Calculated properties

PET-OMAD-S (machine-learned potential) run on Al3 As4 Ga1 in Pm finished: energy relative to the Cm order with 42% unlike pairs = -0.062 meV/atom